Computed values

When Co<sub>2</sub>Ge<sub>3</sub>PtTi<sub>3</sub> (R32) is calculated with HSEsol, the DOS within ~0.4 eV of E<sub>F</sub> is 0.299 states/eV per atom, the DOS spin polarization near E<sub>F</sub> is -10.18 %, the maximum site-projected spin moment is 1.342 Bohr magnetons and the ΔE<sub>mix</sub> vs. P-6m2 TiPtGe and P-6m2 TiCoGe is -34.36 meV/atom.
We ran HSE06 on NiPt2Rh (P4/mmm) and found that its DOS within ~0.4 eV of E<sub>F</sub> is 0.686 states/eV per atom, its DOS spin polarization near E<sub>F</sub> is -19.86 % and its maximum site-projected spin moment is 1.052 Bohr magnetons.